Calculated properties

crystal	case	functional	remark	k_H/k_D for the forward reaction at 125 °C	k_H/k_D for the forward reaction at 400 °C
SiO2/Si0.75Ge0.25(001) interface with the Si0.75Ge0.25 strained to Si	Si dangling bond (backed by two Si and one Ge, a centre of the Pb family) near the interface, 0.9 Å into the Si0.75Ge0.25 from interface 1, total charge -1, reaction: Si-H + H in a bond of the channel → bare Si + H2	r2SCAN + harmonic transition-state theory	one path at one site in one model; the bonds that change differ from those named; only H's modes are counted; no tunnelling; the same calculation in HSE06 missed its lab check	2.9	2.0